crystal, symmetry, theory, modulus of rigidity (G) [GPa], Young's modulus E [GPa]
LiNa12Tl6, R-3, r²SCAN+rVV10, 8, 21
molybdenum(III) sulfide, P2_1/m, GGA-PBEsol, 72, 180
Al2CS, I-42d, r²SCAN, 75, 186
perovskite MnO3V, Pnma, r²SCAN+U, 97, 250
ordered Hg0.75Zn0.25Se, I-42m, r²SCAN+rVV10, 16, 43
NO5Sc5, C2/m, r²SCAN, 117, 288
monoclinic lanthanum orthotantalate, P2_1/c, r²SCAN, 60, 157
Gd2Mn2Si2C, C2/m, r²SCAN, 68, 165
AuNaPd2Si2, Imma, r²SCAN, 42, 112
platinous sulfide, P4_2/m, r²SCAN, 56, 150